orthorhombic Au₂CdGeS₄ (space group Pmn2₁, no. 31) (+1.6% (100) biaxial strain, out-of-plane dimension fixed) was studied in r2SCAN (remark: doubtful), where its hole conductivity effective mass (directional harmonic mean) equals 0.766 mₑ.
Within SCAN, tetragonal Ba₅Bi₂OS (space group P4/mmm, no. 123) is found to have a hole conductivity effective mass (directional harmonic mean) of 0.215 mₑ.
Within TASK, monoclinic Al₈As₄GaInP₆ (space group Pm, no. 6) (under biaxial strain of -0.75% in the (001) plane) is found to have a hole conductivity effective mass (directional harmonic mean) of 0.345 mₑ.
rhombohedral CaSr₄Te₅ (space group R-3m, no. 166) (cell parameters taken from Ba₄CaTe₅) was studied in r2SCAN, where its hole conductivity effective mass (directional harmonic mean) equals 0.421 mₑ.